Crystal  Space group  Method  Result  expt.
tetragonal GeHgK₂Te₄  I4̄2m  r2SCAN meta-GGA  calculated Kane energy parameter of the lowest vertical band-to-band transition 0.39 eV  -
MgO  F-43m  HSE06 hybrid DFT  calculated minimum direct band gap 5.27 eV  MgO (rock-salt, Fm-3m): band gap = 7.8 eV (approximate)